SrCaSeS<sub>3</sub> (Aem2) by WC (remark: doubtful: it includes the strain energy of another functional's geometry) → E<sub>mix</sub> (ref. SrCaSe<sub>4</sub> and SrCaS<sub>4</sub>, both P4/nbm) 12.84 meV/atom